{"compound": "HfNiSi", "space_group": "Pnma", "method": "PBE", "ΔHf [eV/atom]": -0.89}
{"compound": "PbTi2HfO6", "space_group": "P4/mmm", "method": "PBEsol", "remark": "doubtful: it includes the strain energy of another functional's geometry", "ΔHf [eV/atom]": -2.46}
{"compound": "MgZn3O4", "space_group": "Cm", "system": "Cm order with 46% unlike pairs", "method": "SevenNet-0 (machine-learned potential)", "ΔHf [eV/atom]": -1.77}
{"compound": "SnSrTi2O6", "space_group": "Amm2", "method": "revPBE", "ΔHf [eV/atom]": -2.70}
{"compound": "ferruccite (NaBF4)", "space_group": "Cmcm", "experiment": "formation enthalpy = -1844.7 kJ/mol (298 K)", "method": "PET-MAD-S 1.6 (machine-learned potential)", "ΔHf [eV/atom]": -3.20}
{"compound": "CsLiZnF4", "space_group": "P4/mmm", "method": "r2SCAN", "remark": "doubtful: it includes the strain energy of another functional's geometry", "ΔHf [eV/atom]": -2.72}
{"compound": "Ca2RhVO6", "space_group": "P4/mmm", "method": "PBE", "ΔHf [eV/atom]": -2.14}
{"compound": "CdZn3O4", "space_group": "P3m1", "method": "PBE", "ΔHf [eV/atom]": -1.30}
{"compound": "K2TaNbO6", "space_group": "Fm-3m", "method": "PBEsol", "ΔHf [eV/atom]": -2.68}
{"compound": "HfRuPtSi2", "space_group": "I-4m2", "method": "PBE", "ΔHf [eV/atom]": -0.78}
{"compound": "AgPdSn", "space_group": "I4/mmm", "method": "r2SCAN", "ΔHf [eV/atom]": -0.23}
{"compound": "Na2PbSnO4", "space_group": "P-6m2", "method": "MACE-MPA-0 (machine-learned potential)", "ΔHf [eV/atom]": -1.48}
{"compound": "Nb2CN", "space_group": "I4/mmm", "method": "LDA", "remark": "doubtful: it includes the strain energy of another functional's geometry", "ΔHf [eV/atom]": -1.02}
{"compound": "Au2In3Al", "space_group": "Cmmm", "method": "PET-OMat-S (machine-learned potential)", "ΔHf [eV/atom]": -0.26}
{"compound": "SnCd3Se3Te", "space_group": "P4mm", "method": "rev-vdW-DF2", "ΔHf [eV/atom]": -0.42}
{"compound": "CuPt7", "space_group": "Fm-3m", "method": "MACE-MPA-0 (machine-learned potential)", "ΔHf [eV/atom]": -0.07}